Q: What does r²SCAN give for ScSn3 [Cmcm]?
A: The stiffness coefficient c44 is 33.1 GPa, the stiffness coefficient c55 is 56.1 GPa and the stiffness coefficient c66 is 31.9 GPa.

Task: estimate the r2SCAN+rVV10 shifted to the HSE06 gap result for Cs2LuP2S7 [C2].
Answer: energy at which direct absorption first reaches 1 per micrometre 3.60 eV, calculated absorption onset energy minus bandgap 0.27 eV, energy at which direct absorption first reaches 10 per micrometre 4.51 eV, optical absorption coefficient for vertical transitions at a wavelength of 589 nm 0.00 per μm and ideal solar cell efficiency for a 0.5 μm thick absorber with direct absorption only 1.1 %

Q: What does r²SCAN give for Y3PdPt2In3 [P-62m]?
A: The mean Bader charge on yttrium atoms is 1.73 e, the mean Bader charge on palladium atoms is -1.19 e, the mean Bader charge on platinum atoms is -1.90 e and the mean Bader charge on indium atoms is -0.07 e.

Task: estimate the r²SCAN result for WRuRhIr [Pmmm].
Answer: interband ε2 at 0.5 eV 36, interband ε2 at 0.75 eV 48, interband ε2 at 1 eV 50, interband ε2 at 1.25 eV 64, interband ε2 at 1.5 eV 57 and interband ε2 at 2 eV 51

Q: What does r2SCAN+rVV10 give for Na3Mn4Te6 [C2/m]?
A: The plasma energy is 1.75 eV, the root-mean-square Fermi velocity is 3.49 ×10⁵ m/s, the product of resistivity and mean free path is 60.0 ×10⁻¹⁶ Ω m², the minimum unscreened plasma frequency is 0.40 eV, the maximum Drude plasma frequency is 2.19 eV and the ρλ product along the best axis is 38.0 ×10⁻¹⁶ Ω m².

Task: estimate the r²SCAN result for TiPt4In [Cmcm].
Answer: plasma energy 3.22 eV, root-mean-square Fermi velocity 3.78 ×10⁵ m/s, product of resistivity and mean free path 20.3 ×10⁻¹⁶ Ω m², minimum unscreened plasma frequency 2.66 eV, maximum Drude plasma frequency 3.54 eV and ρλ product along the best axis 16.8 ×10⁻¹⁶ Ω m²

Q: What does r2SCAN+U give for Mg30NiFeO32 [P4/mmm]?
A: The average atomic basin volume of magnesium from Bader analysis is 4.5 Å^3, the average atomic basin volume of nickel from Bader analysis is 8.8 Å^3, the average atomic basin volume of iron from Bader analysis is 8.9 Å^3 and the average atomic basin volume of oxygen from Bader analysis is 13.9 Å^3.

Q: What does r²SCAN give for CaMnTa2N4 [Cmcm]?
A: The 3d orbital population per Mn atom (occupied states) is 5.5, the manganese 3d band centre (filled states only, Fermi level at zero) is -3.29 eV, the 5d orbital population per Ta atom (occupied states) is 3.1, the tantalum 5d band centre (filled states only, Fermi level at zero) is -4.76 eV, the 2p orbital population per N atom (occupied states) is 4.3 and the nitrogen 2p band centre (filled states only, Fermi level at zero) is -5.33 eV.

Q: What does r²SCAN give for La12Ga5Sn [Immm]?
A: The La 5d projected DOS at the Fermi level (states/eV per La atom) is 0.89, the La 4f projected DOS at the Fermi level (states/eV per La atom) is 0.078, the Ga 4s projected DOS at the Fermi level (states/eV per Ga atom) is 0.017, the Ga 4p projected DOS at the Fermi level (states/eV per Ga atom) is 0.32, the Sn 5s projected DOS at the Fermi level (states/eV per Sn atom) is 0.006 and the Sn 5p projected DOS at the Fermi level (states/eV per Sn atom) is 0.15.

Task: estimate the r²SCAN result for Ba4AmO5 [I4].
Answer: formation energy per atom -2.75 eV/atom

Q: What does r2SCAN+rVV10 give for C8H2Cu2N12O [C2/c]?
A: The stiffness coefficient c11 is 48.2 GPa, the stiffness coefficient c12 is 19.5 GPa, the stiffness coefficient c13 is 24.9 GPa, the stiffness coefficient c22 is 30.8 GPa, the stiffness coefficient c23 is 20.4 GPa and the stiffness coefficient c33 is 32.1 GPa.

Task: estimate the r²SCAN result for Ag3AuO2 [R-3m].
Answer: first-order pressure coefficient of the electronic gap 8.3 meV/GPa, calculated dE_g/d ln V -0.60 eV, calculated direct band gap deformation potential ∂Eg,dir/∂ln V -0.99 eV and bulk modulus of elasticity 72.5 GPa